Simulation summary

[r2SCAN+rVV10] MgCp2 adsorbed on amorphous HfO2 with 6.7 OH per nm², coverage 0.84 per nm², intact (remark: partly dissociated, with a bond stretched by over 18%; one small patch, and a learned potential made the glass): substrate deformation energy E_def,sub = 0.80 eV, adsorbate deformation energy = 1.74 eV, interaction energy between the deformed adsorbate and the deformed surface = -4.18 eV, nonlocal vdW term of the adsorption energy = -0.57 eV
[r2SCAN+rVV10] SiCl4 on amorphous SiO2 bearing 2.1 nm⁻² –OSi(CH3)3 and 2.1 nm⁻² OH, coverage 0.69 per nm², intact (remark: one small patch, and a learned potential made the glass): substrate deformation energy E_def,sub = 0.07 eV, adsorbate deformation energy = 0.00 eV, interaction energy between the deformed adsorbate and the deformed surface = -0.52 eV, nonlocal vdW term of the adsorption energy = -0.38 eV, adsorption ΔZPE = 0.01 eV, highest harmonic wavenumber of the adsorbate = 619 cm⁻¹
[r2SCAN+rVV10] SiCl4 adsorbed on GaAs(100)-(2×2), ending in As-S pairs, coverage 0.78 per nm², intact: substrate deformation energy E_def,sub = 0.00 eV, adsorbate deformation energy = 0.01 eV, interaction energy between the deformed adsorbate and the deformed surface = -0.52 eV, nonlocal vdW term of the adsorption energy = -0.35 eV, adsorption ΔZPE = 0.01 eV, highest harmonic wavenumber of the adsorbate = 618 cm⁻¹
[r2SCAN+rVV10] NiCp2 adsorbed on bare NiSi(010), in the setting Pnma, whose b is the shortest axis, coverage 0.89 per nm², intact (remark: partly dissociated, with a bond stretched by over 18%; the thin slab distorts; the surface is metastable, as it has a lower form): substrate deformation energy E_def,sub = 0.25 eV, adsorbate deformation energy = 2.66 eV, interaction energy between the deformed adsorbate and the deformed surface = -5.02 eV, nonlocal vdW term of the adsorption energy = -0.56 eV
[r2SCAN+rVV10] acetylacetone (enol) adsorbed on GaN(0001), with NH2 on three in four of the top Ga atoms and NH3 on the rest, coverage 0.95 per nm², intact (remark: the slab has an unscreened polarization field): substrate deformation energy E_def,sub = 0.02 eV, adsorbate deformation energy = 0.00 eV, interaction energy between the deformed adsorbate and the deformed surface = -0.64 eV, nonlocal vdW term of the adsorption energy = -0.35 eV
[r2SCAN+rVV10] HfCl4 adsorbed on bare rutile GeO2(110), coverage 0.93 per nm², intact: substrate deformation energy E_def,sub = 2.09 eV, adsorbate deformation energy = 3.30 eV, interaction energy between the deformed adsorbate and the deformed surface = -7.70 eV, nonlocal vdW term of the adsorption energy = -0.68 eV, adsorption ΔZPE = 0.04 eV, highest harmonic wavenumber of the adsorbate = 371 cm⁻¹
[r2SCAN+rVV10] B(OEt)3 adsorbed on bare Cu(111), coverage 0.67 per nm², intact: substrate deformation energy E_def,sub = 0.00 eV, adsorbate deformation energy = 0.06 eV, interaction energy between the deformed adsorbate and the deformed surface = -1.16 eV, nonlocal vdW term of the adsorption energy = -0.70 eV
[r2SCAN+rVV10] H2O adsorbed on amorphous Si3N4 with 4.3 F and 4.3 NH per nm², coverage 0.86 per nm², intact (remark: one small patch, and a learned potential made the glass; the surface is metastable, as it has a lower form; at best metastable, as a reacted form is lower in r2SCAN+rVV10): substrate deformation energy E_def,sub = 0.07 eV, adsorbate deformation energy = 0.00 eV, interaction energy between the deformed adsorbate and the deformed surface = -0.69 eV, nonlocal vdW term of the adsorption energy = -0.11 eV, adsorption ΔZPE = 0.09 eV, highest harmonic wavenumber of the adsorbate = 3826 cm⁻¹
[r2SCAN+rVV10] PH3/Ge(100) adsorption system, bare p(2×2) substrate with buckled dimers, coverage 0.78 per nm², intact: substrate deformation energy E_def,sub = 0.11 eV, adsorbate deformation energy = 0.12 eV, interaction energy between the deformed adsorbate and the deformed surface = -1.27 eV, nonlocal vdW term of the adsorption energy = -0.17 eV, adsorption ΔZPE = 0.08 eV, highest harmonic wavenumber of the adsorbate = 2455 cm⁻¹
[r2SCAN+rVV10] benzaldehyde adsorbed on bare Cu2O(111), coverage 0.81 per nm², intact: substrate deformation energy E_def,sub = 0.85 eV, adsorbate deformation energy = 0.26 eV, interaction energy between the deformed adsorbate and the deformed surface = -2.80 eV, nonlocal vdW term of the adsorption energy = -0.62 eV
[r2SCAN+rVV10] Hf(MeCp)2Me(OMe) adsorbed on hydroxylated α-Al2O3(0001), with 15.3 bridging OH per nm², coverage 0.73 per nm², intact: substrate deformation energy E_def,sub = 0.03 eV, adsorbate deformation energy = 0.10 eV, interaction energy between the deformed adsorbate and the deformed surface = -1.15 eV, nonlocal vdW term of the adsorption energy = -0.67 eV
[r2SCAN+rVV10] HF on wurtzite-type ZnO(10-10) bearing 3.0 singly coordinated OH, 3.0 bridging OH and 3.0 molecular H2O per nm², coverage 0.75 per nm², intact (remark: at best metastable, as a reacted form is lower in r2SCAN+rVV10): substrate deformation energy E_def,sub = 0.45 eV, adsorbate deformation energy = 0.42 eV, interaction energy between the deformed adsorbate and the deformed surface = -1.71 eV, nonlocal vdW term of the adsorption energy = -0.06 eV, adsorption ΔZPE = 0.05 eV, highest harmonic wavenumber of the adsorbate = 1794 cm⁻¹
[r2SCAN+rVV10] GaEt3 adsorbed on Ir(111), with a quarter layer of O in fcc hollows (2×2), coverage 0.98 per nm², intact (remark: at best metastable, as a reacted form is lower in r2SCAN+rVV10): substrate deformation energy E_def,sub = 0.08 eV, adsorbate deformation energy = 0.33 eV, interaction energy between the deformed adsorbate and the deformed surface = -2.28 eV, nonlocal vdW term of the adsorption energy = -0.90 eV
[r2SCAN+rVV10] MeOH adsorbed on 4H-SiC(0001), with one H on each top Si atom, coverage 1.02 per nm², intact: substrate deformation energy E_def,sub = 0.00 eV, adsorbate deformation energy = 0.00 eV, interaction energy between the deformed adsorbate and the deformed surface = -0.17 eV, nonlocal vdW term of the adsorption energy = -0.11 eV, adsorption ΔZPE = 0.01 eV, highest harmonic wavenumber of the adsorbate = 3797 cm⁻¹
[r2SCAN+rVV10] SiMe2Cl2 adsorbed on bare cubic TaN(100), distorted, coverage 0.65 per nm², intact (remark: partly dissociated, with a bond stretched by over 18%; the thin slab distorts; the surface is metastable, as it has a lower form; at best metastable, as a reacted form is lower in r2SCAN+rVV10): substrate deformation energy E_def,sub = 0.50 eV, adsorbate deformation energy = 3.03 eV, interaction energy between the deformed adsorbate and the deformed surface = -6.03 eV, nonlocal vdW term of the adsorption energy = -0.58 eV
[r2SCAN+rVV10] NMe3 adsorbed on Si(100)-(2×1), with one H on each dimer atom, coverage 0.85 per nm², intact: substrate deformation energy E_def,sub = 0.00 eV, adsorbate deformation energy = 0.00 eV, interaction energy between the deformed adsorbate and the deformed surface = -0.27 eV, nonlocal vdW term of the adsorption energy = -0.18 eV
[r2SCAN+rVV10] adsorbed SiH2Cl2 on a fluorinated monoclinic ZrO2 (-111) surface carrying 18.0 F atoms per nm², coverage 0.75 per nm², intact (remark: the surface is metastable, as it has a lower form): substrate deformation energy E_def,sub = 0.03 eV, adsorbate deformation energy = 0.01 eV, interaction energy between the deformed adsorbate and the deformed surface = -0.49 eV, nonlocal vdW term of the adsorption energy = -0.29 eV, adsorption ΔZPE = 0.02 eV, highest harmonic wavenumber of the adsorbate = 2297 cm⁻¹
[r2SCAN+rVV10] O2 adsorbed on fluorinated anatase TiO2(101), with 5.2 terminal F and 5.2 bridging F per nm², coverage 0.86 per nm², intact: substrate deformation energy E_def,sub = 0.00 eV, adsorbate deformation energy = 0.00 eV, interaction energy between the deformed adsorbate and the deformed surface = -0.15 eV, nonlocal vdW term of the adsorption energy = -0.10 eV, adsorption ΔZPE = 0.02 eV, highest harmonic wavenumber of the adsorbate = 1623 cm⁻¹
[r2SCAN+rVV10] SiMe3(OH) adsorbed on bare Ru(0001), coverage 0.99 per nm², intact: substrate deformation energy E_def,sub = 0.04 eV, adsorbate deformation energy = 0.07 eV, interaction energy between the deformed adsorbate and the deformed surface = -1.21 eV, nonlocal vdW term of the adsorption energy = -0.48 eV
[r2SCAN+rVV10] dicobalt hexacarbonyl tert-butylacetylene adsorbed on bare Co(0001), coverage 0.68 per nm², intact: substrate deformation energy E_def,sub = 0.67 eV, adsorbate deformation energy = 6.24 eV, interaction energy between the deformed adsorbate and the deformed surface = -11.47 eV, nonlocal vdW term of the adsorption energy = -1.52 eV
[r2SCAN+rVV10] H2 adsorbed on amorphous InGaZnO4 with 6.9 OH per nm², coverage 0.86 per nm², intact (remark: one small patch, and a learned potential made the glass; the surface is metastable, as it has a lower form): substrate deformation energy E_def,sub = 0.00 eV, adsorbate deformation energy = 0.00 eV, interaction energy between the deformed adsorbate and the deformed surface = -0.14 eV, nonlocal vdW term of the adsorption energy = -0.07 eV, adsorption ΔZPE = 0.07 eV, highest harmonic wavenumber of the adsorbate = 4296 cm⁻¹
[r2SCAN+rVV10] NH2 on Mo(110) precovered with 0.5 ML O in threefold hollow sites, (2×1) cell, coverage 0.89 per nm², intact: substrate deformation energy E_def,sub = 0.25 eV, adsorbate deformation energy = 0.02 eV, interaction energy between the deformed adsorbate and the deformed surface = -3.80 eV, nonlocal vdW term of the adsorption energy = -0.19 eV, adsorption ΔZPE = 0.20 eV, highest harmonic wavenumber of the adsorbate = 3486 cm⁻¹
[r2SCAN+rVV10] WCl6 adsorbed on bare CoSi2(111), ending in a Si-Co-Si trilayer, coverage 0.91 per nm², intact (remark: at best metastable, as a reacted form is lower in r2SCAN+rVV10): substrate deformation energy E_def,sub = 0.28 eV, adsorbate deformation energy = 1.26 eV, interaction energy between the deformed adsorbate and the deformed surface = -3.49 eV, nonlocal vdW term of the adsorption energy = -0.57 eV
[r2SCAN+rVV10] Zr(NEtMe)4 adsorbed on bare W(110), coverage 0.67 per nm², intact: substrate deformation energy E_def,sub = 0.50 eV, adsorbate deformation energy = 1.70 eV, interaction energy between the deformed adsorbate and the deformed surface = -6.18 eV, nonlocal vdW term of the adsorption energy = -1.64 eV